Computed values

At the r²SCAN+rVV10 level, YI3 (R-3) shows an average vibrational frequency of the yttrium atoms of 136 cm^-1 and an average vibrational frequency of the iodine atoms of 76 cm^-1.